Computed values

Task: estimate the PBE result for V2RhCoGe2(100) surface (Pmn21) (3.7 Å thick layer) (remark: doubtful: it includes the strain energy of another functional's geometry).
Answer: surface energy σ 1.76 J m-2

Task: estimate the PBE result for L12 Fe3Ga(111) surface (8.3 Å thick layer) (remark: doubtful: it includes the strain energy of another functional's geometry).
Answer: surface energy σ 2.04 J m-2

Q: What does PBEsol give for rutile-type zirconium dioxide(100) surface (P42/mnm) (12.3 Å thick layer)?
A: The surface energy σ is 1.28 J m-2.
As measured, ZrO2 (monoclinic, P21/c) has a mean surface energy of 2.9 J/m² (surface enthalpy, hydrated surface, averaged over facets, calorimetry on nanoparticles).

Q: What does PBEsol give for Ge3C(11-20) surface (P-6m2) (7.2 Å thick layer)?
A: The surface energy σ is 0.10 J m-2.

Q: What does PBE give for zincblende hafnium monocarbide(110) surface (5.3 Å thick layer) (remark: doubtful: it includes the strain energy of another functional's geometry)?
A: The surface energy σ is 2.02 J m-2.
In experiments on HfC (phase not stated), the mean surface energy is 1.825 J/m² (1773 K, multiphase equilibrium).

Q: What does PBEsol give for the (11-20) surface of RuIrSi4 (R-3m) (7.6 Å film)?
A: The surface energy σ is 1.58 J m-2.

Task: estimate the r2SCAN result for the (100) surface of Cd3SSe2 (I-4m2) (6.5 Å film).
Answer: surface energy σ 0.42 J m-2

Q: What does r2SCAN give for the (11-20) surface plane of Cs2O (caesium oxide) (R-3m) (4.3 Å thick layer) (remark: doubtful: it includes the strain energy of another functional's geometry)?
A: The surface energy σ is 0.14 J m-2.